First-principles data

- tetragonal Si<sub>12</sub>C<sub>13</sub>P (space group I-4), (321)-oriented surface: r2SCAN surface energy γ 3.53 J/m²
- RaAg2GeO4 (space group I222): r2SCAN density 7.50 g/cc, ΔE vs. competing phases 33 meV per atom, cohesive energy of the solid 4.35 eV/atom